Within HISS, the (110) surface plane of Ta5Ru3 (P4/mmm) (6.7 Å thick) (remark: doubtful: it includes the strain energy of another functional's geometry) is found to have an E_surf of 2.86 J/m².
Ca2Au3Sn2 (C2/m) was studied in r²SCAN+rVV10, where its DOS within ~0.4 eV of EF equals 0.299 states/eV per atom.
GaPSe3Te (P1) was studied in DFT-r2SCAN, where its unit-cell edge length a equals 5.924 angstrom, its lattice parameter b equals 6.105 angstrom and its lattice parameter c equals 6.287 angstrom.
Within HSEsol, a sheet of MnTe2S6 (C2/m) (1 layer) is found to have a largest atomic spin magnetic moment of 3.380 Bohr magnetons.